First-principles data

BaLaAu2 (P21/m)
functional: r2SCAN
R at λ = 450 nm: 32 %
R at λ = 550 nm: 52 %
R at λ = 633 nm: 57 %
R at λ = 650 nm: 58 %

orthorhombic ScSn (Pnma)
functional: r2SCAN
R at λ = 450 nm: 45 %
R at λ = 550 nm: 45 %
R at λ = 633 nm: 47 %
R at λ = 650 nm: 47 %

tetragonal GaPt2Ta (P4/mmm)
functional: r2SCAN
R at λ = 450 nm: 48 %
R at λ = 550 nm: 50 %
R at λ = 633 nm: 56 %
R at λ = 650 nm: 57 %

monoclinic BCl5Y4 (C2/m)
functional: r2SCAN+rVV10
R at λ = 450 nm: 20 %
R at λ = 550 nm: 26 %
R at λ = 633 nm: 26 %
R at λ = 650 nm: 26 %

tetragonal GaPdSc2 (P4/mmm)
functional: r2SCAN
R at λ = 450 nm: 43 %
R at λ = 550 nm: 46 %
R at λ = 633 nm: 53 %
R at λ = 650 nm: 54 %

CuAg5Zn2 (Amm2)
functional: r2SCAN
R at λ = 450 nm: 70 %
R at λ = 550 nm: 90 %
R at λ = 633 nm: 92 %
R at λ = 650 nm: 92 %

Sc6NiPd5 (Immm)
functional: r2SCAN
R at λ = 450 nm: 24 %
R at λ = 550 nm: 43 %
R at λ = 633 nm: 51 %
R at λ = 650 nm: 54 %

tetragonal Al3NbZr4 (P4/mmm)
functional: r2SCAN
R at λ = 450 nm: 56 %
R at λ = 550 nm: 61 %
R at λ = 633 nm: 58 %
R at λ = 650 nm: 59 %

tetragonal AgCCa2Rh (P4/mmm)
functional: r2SCAN
R at λ = 450 nm: 48 %
R at λ = 550 nm: 44 %
R at λ = 633 nm: 47 %
R at λ = 650 nm: 48 %

hexagonal C2SbSeTi4 (P-6m2)
functional: r2SCAN
R at λ = 450 nm: 37 %
R at λ = 550 nm: 49 %
R at λ = 633 nm: 55 %
R at λ = 650 nm: 56 %

TiFeZn (I4mm)
functional: r2SCAN
R at λ = 450 nm: 52 %
R at λ = 550 nm: 50 %
R at λ = 633 nm: 51 %
R at λ = 650 nm: 51 %

SrPdZn3 (Cmcm)
functional: r2SCAN
R at λ = 450 nm: 70 %
R at λ = 550 nm: 76 %
R at λ = 633 nm: 77 %
R at λ = 650 nm: 77 %

trigonal Pd2Y3Zn (P-3m1)
functional: r2SCAN
R at λ = 450 nm: 29 %
R at λ = 550 nm: 44 %
R at λ = 633 nm: 51 %
R at λ = 650 nm: 52 %

tetragonal Ag4Al8CaSi (P4mm)
functional: r2SCAN
R at λ = 450 nm: 63 %
R at λ = 550 nm: 50 %
R at λ = 633 nm: 43 %
R at λ = 650 nm: 42 %

orthorhombic AuBa2S (Pmmn)
functional: r2SCAN+rVV10
R at λ = 450 nm: 14 %
R at λ = 550 nm: 9 %
R at λ = 633 nm: 11 %
R at λ = 650 nm: 18 %

monoclinic Ag2Au8Zn (C2/m)
functional: r2SCAN
R at λ = 450 nm: 41 %
R at λ = 550 nm: 80 %
R at λ = 633 nm: 91 %
R at λ = 650 nm: 92 %